the study of a defect (r2SCAN+rVV10, against HSE06's band edges) predicts that interstitial N in Bi2S3 (Pnma) has a defect's formation energy in mid-gap, under the growth that favours it of 3.20 eV and an interstitial's formation energy in mid-gap, from its element of 2.17 eV.

LDA predicts that Ag3AuGa (Pnma) (compare: mixture) has a volume in LDA of 15.98 Å³ per atom and a formation energy in LDA of -0.071 eV per atom.

r2SCAN predicts that HoPtSb (F-43m) has a volume of 23.4 Å³/atom.

the study of adsorption in HSE06 (starting from r2SCAN+rVV10's structures) gives a (110)-oriented Rb2HgSnTe4 surface (I-42m) an adsorption energy of CO by HSE06 of -0.12 eV.